First-principles data

DFT-HSE06 gives K2MoCl4Br2 (space group C2/m) a net magnetic moment μ of 0.22 μB/atom. DFT-HSE06 predicts that MgAl2O4 spinel (space group Fd-3m, #227) has a lattice parameter a of 8.078 angstrom. In the lab, MgAl2O4 (Fd-3m) shows a = 8.08 Å. DFT-PBEsol predicts that intermetallic Cr2Co3Ir3 (space group Fmmm, #69) (remark: doubtful) has a computed bandgap of 0.00 eV. DFT-PBEsol predicts that the indium aluminum sulfide InAlS2 (space group C2/m, #12) has a mean density of states in a window of roughly ±0.4 eV centred on EF of 0.074 states/eV per atom.